First-principles data

Within MACE-MPA-0+D3(BJ) (machine-learned potential), CsSb2Se4 (P-1) (+1% biaxial strain in the (001) plane) is found to have an E_strain of 0.610 meV/atom and a mean biaxial stress (tension positive) of 0.311 GPa. Within PET-OMat-S (machine-learned potential), β-quartz SiO2 (+0.5% biaxial strain in the (0001) plane) is found to have an E_strain of 0.321 meV/atom and a mean biaxial stress (tension positive) of 0.737 GPa. Within PBEsol, Sr4RhSbO8 (C2/m) (+2.25% uniaxial strain along [010], other dimensions held) is found to have an E_strain of 5.316 meV/atom and a uniaxial stress (+ tensile, − compressive) of 5.133 GPa. Within GFN1-xTB (tight binding), Pb5SeTe4 (R-3m) (-1.5% uniaxial strain along [11-20]) is found to have an E_strain of 1.125 meV/atom and a uniaxial stress (+ tensile, − compressive) of -0.813 GPa. SnSiO4 (Cmmm) (+0.8% biaxial strain in the (001) plane) was studied in PBE, where its E_strain equals 1.337 meV/atom and its mean biaxial stress (tension positive) equals 2.966 GPa. Within LDA, ordered HgSe0.5Te0.5 (P3m1, No. 156) (+2.4% uniaxial strain along [11-20]) is found to have an E_strain of 1.972 meV/atom and a uniaxial stress (+ tensile, − compressive) of 0.866 GPa. ordered ZnS0.5Se0.5 (P3m1, No. 156) (+0.75% uniaxial strain along [11-20]) was studied in PET-OMat-S (machine-learned potential), where its E_strain equals 0.319 meV/atom and its uniaxial stress (+ tensile, − compressive) equals 0.605 GPa. Cd6S3SeTe2 (P3m1, No. 156) (+0.75% uniaxial strain along [11-20]) was studied in PET-OMAD-S (machine-learned potential), where its E_strain equals 0.196 meV/atom and its uniaxial stress (+ tensile, − compressive) equals 0.301 GPa. ordered Sn0.25Ge0.5Si0.25O2 (Cmmm, No. 65) (-1.5% uniaxial strain along [100], other dimensions held) was studied in MACE-MPA-0 (machine-learned potential), where its E_strain equals 3.231 meV/atom and its uniaxial stress (+ tensile, − compressive) equals -7.092 GPa. Within r²SCAN, SrPbTi2O6 (Imm2, No. 44) (+1.5% uniaxial strain along [001]) is found to have an E_strain of 1.279 meV/atom and a uniaxial stress (+ tensile, − compressive) of 2.174 GPa. ordered BiSbS1.5Te1.5 (R3m, No. 160) (+3% biaxial strain in the (001) plane) was studied in PBE+D3(BJ), where its E_strain equals 12.56 meV/atom and its mean biaxial stress (tension positive) equals 2.315 GPa. Sn2HfGeN4 (Cm, No. 8) (+0.75% uniaxial strain along [100]) was studied in PET-OMat-S (machine-learned potential), where its E_strain equals 0.378 meV/atom and its uniaxial stress (+ tensile, − compressive) equals 1.034 GPa. Within PET-OMAD-S (machine-learned potential), ordered Zr0.5Ti0.5N (R-3m, No. 166) (-2.4% uniaxial strain along [11-20]) is found to have an E_strain of 5.730 meV/atom and a uniaxial stress (+ tensile, − compressive) of -7.468 GPa. Within PET-OMAD-S (machine-learned potential), ordered Hf0.2Zr0.4Ti0.4N (R3m, No. 160) (+2.4% biaxial strain in the (0001) plane) is found to have an E_strain of 14.79 meV/atom and a mean biaxial stress (tension positive) of 9.104 GPa. alpha-GaPO4 (P3121) (-1.2% biaxial strain in the (0001) plane) was studied in PBE, where its E_strain equals 1.254 meV/atom and its mean biaxial stress (tension positive) equals -0.872 GPa. ordered SnS0.5Te0.5 (Pm, No. 6) (+0.75% biaxial strain in the (010) plane) was studied in PBEsol, where its E_strain equals 0.521 meV/atom and its mean biaxial stress (tension positive) equals 0.438 GPa. Within PBEsol, LaZn2Pt3 (Cmmm, No. 65) (+1.6% uniaxial strain along [010]) is found to have an E_strain of 1.370 meV/atom and a uniaxial stress (+ tensile, − compressive) of 1.557 GPa. FeCoPdCu (Pmmm, No. 47) (+3% biaxial strain in the (001) plane, other dimensions held) was studied in PET-OMat-S (machine-learned potential), where its E_strain equals 24.31 meV/atom and its mean biaxial stress (tension positive) equals 9.581 GPa. ordered Mg0.5Zn0.5F2 (P-421m, No. 113) (+1% biaxial strain in the (001) plane) was studied in PBE, where its E_strain equals 0.720 meV/atom and its mean biaxial stress (tension positive) equals 1.429 GPa. BaSrZr2O6 (P4/mmm) (+1% biaxial strain in the (001) plane) was studied in PBEsol, where its E_strain equals 3.007 meV/atom and its mean biaxial stress (tension positive) equals 3.561 GPa. Within PET-OMat-S (machine-learned potential), CoAl2O4 (Fd-3m) (+1.2% biaxial strain in the (001) plane) is found to have an E_strain of 2.008 meV/atom and a mean biaxial stress (tension positive) of 2.697 GPa. Sr2ScNbO6 (Amm2) (-1.5% biaxial strain in the (010) plane) was studied in PBEsol, where its E_strain equals 5.719 meV/atom and its mean biaxial stress (tension positive) equals -4.451 GPa. Within LDA, ReWS2Se2 (P-6m2) (-1% uniaxial strain along [1-100]) (remark: doubtful: it includes the strain energy of another functional's geometry) is found to have an E_strain of -6.451 meV/atom. ordered Cd0.75Zn0.25S0.25Se0.75 (Pm, No. 6) (+2.4% biaxial strain in the (001) plane) was studied in PET-OMat-S (machine-learned potential), where its E_strain equals 7.294 meV/atom and its mean biaxial stress (tension positive) equals 1.770 GPa.